First-principles data

barium titanium tin oxide (Ba$_{2}$TiSnO$_{6}$) in Fm$\bar{3}$m, #225 by DFT (r2SCAN) -> ΔE$_{f}$ -2.9 eV per atom